Simulation summary

| Crystal | System | Theory | Remark | Nuclear quadrupole coupling constant C_Q of ⁷¹Ga [MHz] | Quadrupole asymmetry parameter η |
|---|---|---|---|---|---|
| amorphous InGaZnO4 | Ga atom (bonded to 4 O; to 5 O without the defect; 3.92 Å from the defect) at interstitial H (charge +1; as a hydroxyl; nearest metals Zn at 2.2 Å, Zn at 2.4 Å, In at 2.5 Å, Ga at 2.7 Å and Ga at 2.8 Å) | r2SCAN meta-GGA | such values missed their lab check; a learned potential made the glass; the sign means little, as η is near 1 | -11.2 | 0.94 |